SevenNet-0 (machine-learned potential) gives ilmenite-type PbCaO3 (R-3) a G_Hill of 40.04 GPa, an aggregate Young's modulus Y (VRH) of 105.6 GPa, an elastic tensor component C11 of 172.2 GPa, an elastic tensor component C12 of 91.43 GPa, an elastic tensor component C13 of 61.02 GPa and an elastic tensor component C33 of 126.4 GPa.